DFT results

compound, space group, system, method, remark, EA [eV], lab value
rhombohedral boron nitride, -, "two-dimensional structure, 1 layer", vdW-DF2, -, 1.37, "BN (cubic, F-43m): electron affinity -0.3 eV"
zinc telluride(110) surface, -, 8.7 Å film, HSE06@PBE, -, 3.20, "ZnTe (cubic, F-43m): electron affinity 3.53 eV (298 K)"
GaAl2As3, -, "slab model of the (100) surface, about 10 Å thick ({110} on the underlying cubic axes), with Sb for the outermost As", GGA-PBEsol, -, 4.39, -
thallium(I) oxide, R-3m, "two-dimensional structure, 4 layers", HSE03, -, 3.88, -
GST124, R3m, "two-dimensional structure, 1 layer", rev-vdW-DF2, doubtful, 4.93, -
β-silver telluride(001) surface, P21/c, 15.5 Å film, r²SCAN+D3(BJ), -, 4.27, -
ordered In0.5Al0.5Se0.5Te0.5, -, two-dimensional structure, PW91, doubtful, 4.45, -
Zn2SSe, P63mc, "(10-10) surface, 10.1 Å film", PBE0@PBE, -, 3.17, -